Simulation summary

[PBEsol] Hg2SSe in Pmc21, no. 26, (110) surface plane, 7.4 Å thin film: ionization potential = 5.4 eV
[PBE+D3(BJ)] Ba3Zn2As4 in C2/m, no. 12, (010) surface plane, 4.5 Å thin film: ionization potential = 2.7 eV
[PBE0@PBE] WMoSe4 in Pmma, no. 51, 2D sheet, 1 layer thick: ionization potential = 5.7 eV
[SCAN] Na2Zn2S3 in P21/c, no. 14, (010) surface plane, 10.6 Å thin film: ionization potential = 5.2 eV